First-principles data

[r2SCAN] Zn on Si's site near the interface of pseudomorphic Si0.75Ge0.25 on Si(001), 2.0 Å into the Si from interface 1, at a site bonded to 4 Si (remark: one site in one model; shallow levels aren't counted): stable charge state at the VBM of Si₀.₇₅Ge₀.₂₅ = -1 e, charge state with the lowest formation energy for EF at the CBM of Si₀.₇₅Ge₀.₂₅ = -2 e
[HISS] Si dangling bond (backed by two O and one Si) with added S near the interface of SiO2 on Si0.75Ge0.25(110) strained to Si, 1.4 Å into the amorphous SiO2 from interface 1 (remark: one site in one model; shallow levels aren't counted; a lower structure may be missing; the passivant also bonds to other atoms): stable charge state at the VBM of Si₀.₇₅Ge₀.₂₅ = 1 e, charge state with the lowest formation energy for EF at the CBM of Si₀.₇₅Ge₀.₂₅ = -1 e
[HSE06] Au_Si defect near the interface of a HfO₂/SiO₂ stack on Si-strained Si₀.₇₅Ge₀.₂₅(001), 3.0 Å into the Si0.75Ge0.25 from interface 1, the upper (001) face of Si0.75Ge0.25 against SiO2 (remark: one site in one model; shallow levels aren't counted): stable charge state at the VBM of Si₀.₇₅Ge₀.₂₅ = 0.00 e, charge state with the lowest formation energy for EF at the CBM of Si₀.₇₅Ge₀.₂₅ = -1 e